First-principles data

1. MnLiI3 (C2/m): r2SCAN+U+rVV10 intralayer electron effective mass 2.3 mₑ, electron effective mass mn* (density of states) 5.1 mₑ, effective conduction band density of states (300 K) 2.9e+20 per cm³, splitting between the lowest CB and the next like-spin CB 0.02 eV, valence-band hole effective mass 2.0 mₑ, hole mass mh along the layers 1.8 mₑ
2. NdI2Br (C2/m): r2SCAN+rVV10 intralayer electron effective mass 1.1 mₑ, electron effective mass mn* (density of states) 2.2 mₑ, effective conduction band density of states (300 K) 7.9e+19 per cm³, E_CB2 − E_CB1 0.06 eV, valence-band hole effective mass 1.3 mₑ, hole mass mh along the layers 1.6 mₑ
3. Pt2IrO6 (C2/m): r2SCAN+rVV10 intralayer electron effective mass 2.5 mₑ, electron effective mass mn* (density of states) 4.7 mₑ, effective conduction band density of states (300 K) 2.6e+20 per cm³, splitting between the lowest CB and the next like-spin CB 1.30 eV, valence-band hole effective mass 2.6 mₑ, hole mass mh along the layers 1.8 mₑ
4. NbS2Br2 (C2/m): r2SCAN+rVV10 intralayer electron effective mass 1.0 mₑ, electron effective mass mn* (density of states) 1.3 mₑ, effective conduction band density of states (300 K) 3.9e+19 per cm³, E_CB2 − E_CB1 0.49 eV, valence-band hole effective mass 2.9 mₑ, hole mass mh along the layers 4.2 mₑ
5. Cr2MoO8 (Cmm2): r2SCAN+U+rVV10 intralayer electron effective mass 1.1 mₑ, electron effective mass mn* (density of states) 3.4 mₑ, effective conduction band density of states (300 K) 1.6e+20 per cm³, splitting between the lowest CB and the next like-spin CB 0.08 eV, valence-band hole effective mass 11 mₑ, hole mass mh along the layers 8.8 mₑ
6. VAgP2S6 (P2/c): r2SCAN+rVV10 intralayer electron effective mass 7.1 mₑ, electron effective mass mn* (density of states) 3.9 mₑ, effective conduction band density of states (300 K) 1.9e+20 per cm³, splitting between the lowest CB and the next like-spin CB 1.04 eV, valence-band hole effective mass 2.6 mₑ, hole mass mh along the layers 2.6 mₑ
7. MoAgBrCl6 (P1): r2SCAN+rVV10 intralayer electron effective mass 1.7 mₑ, electron effective mass mn* (density of states) 2.2 mₑ, effective conduction band density of states (300 K) 8.1e+19 per cm³, E_CB2 − E_CB1 0.09 eV, valence-band hole effective mass 2.6 mₑ, hole mass mh along the layers 2.3 mₑ
8. GaSb3Se6 (Cmc21): r2SCAN+rVV10 intralayer electron effective mass 0.72 mₑ, electron effective mass mn* (density of states) 1.5 mₑ, effective conduction band density of states (300 K) 4.4e+19 per cm³, E_CB2 − E_CB1 0.18 eV, valence-band hole effective mass 1.1 mₑ, hole mass mh along the layers 0.86 mₑ
9. C22H18CoN2O10 (P-1): r2SCAN+rVV10 intralayer electron effective mass 8.3 mₑ, electron effective mass mn* (density of states) 5.8 mₑ, effective conduction band density of states (300 K) 3.5e+20 per cm³, splitting between the lowest CB and the next like-spin CB 0.23 eV, energy distance to the bottom of the conduction band of opposite spin 0.01 eV, valence-band hole effective mass 4.4 mₑ
10. FeCrO2Cl2 (Pmm2): r2SCAN+U+rVV10 intralayer electron effective mass 6.1 mₑ, electron effective mass mn* (density of states) 9.1 mₑ, effective conduction band density of states (300 K) 6.8e+20 per cm³, splitting between the lowest CB and the next like-spin CB 0.06 eV, energy distance to the bottom of the conduction band of opposite spin 0.06 eV, valence-band hole effective mass 1.4 mₑ
11. Sn2TiSe6 (C2/m): r2SCAN+rVV10 intralayer electron effective mass 0.78 mₑ, electron effective mass mn* (density of states) 3.4 mₑ, effective conduction band density of states (300 K) 1.6e+20 per cm³, E_CB2 − E_CB1 0.49 eV, valence-band hole effective mass 0.44 mₑ, hole mass mh along the layers 0.35 mₑ
12. CH4AgClN2S (Pbca): r2SCAN+rVV10 intralayer electron effective mass 1.2 mₑ, electron effective mass mn* (density of states) 1.5 mₑ, effective conduction band density of states (300 K) 4.8e+19 per cm³, E_CB2 − E_CB1 0.00 eV, valence-band hole effective mass 2.5 mₑ, hole mass mh along the layers 1.7 mₑ